Calculated properties

| Formula | Space group | Case | Method | Remark | Surface energy σ [J m⁻²] |
|---|---|---|---|---|---|
| TlBi7In3IrTa4O28 | P1 | (011) surface | DFT-r2SCAN | - | 0.9 |
| InZrF7 | P21/c | (11-2) surface | DFT-r2SCAN | - | 0.6 |
| Zr2SnO5 | P2_1/c | (100) surface | DFT-r2SCAN | - | 0.1 |
| ordered Ge0.375Si0.625 | P-3m1 | (10-10) surface | r2SCAN+rVV10 | - | 1.3 |
| Pd2Cu8AgAu13 | Cmmm | (112) surface | DFT-r2SCAN | - | 1.1 |
| TiTaN3 | Cmcm | (001) surface | DFT-PBEsol | - | 1.6 |
| Ho3Pt2 | R-3 | (10-11) surface | DFT-r2SCAN | - | 1.1 |
| ordered In0.5Al0.5Br2 | Pnna | (10-1) surface | DFT-r2SCAN | - | 0.1 |
| SrCa2Cu2ZnSi3 | Cmcm | (334) surface | DFT (LDA) | - | 1.2 |
| MgTaRuIr | F-43m | (210) surface | DFT-r2SCAN | - | 2.9 |
| cubic perovskite strontium manganite | - | (211) surface | DFT-r2SCAN | may be polar | 2.1 |
| ordered Mg0.5Zn0.5O | Pna2_1 | (320) surface | DFT-r2SCAN | - | 1.4 |
| Cu3Se2S | Cmcm | (100) surface | DFT-r2SCAN | - | 0.4 |
| Rb2ScAl9C2Se12 | P-4m2 | (110) surface | DFT-r2SCAN | - | 0.7 |
| BaZnH4 | Pnma | (210) surface | DFT-r2SCAN | - | 0.4 |
| GdAg12Cd11ZnGa11Te36 | Cm | (010) surface | r2SCAN+rVV10 | - | 0.3 |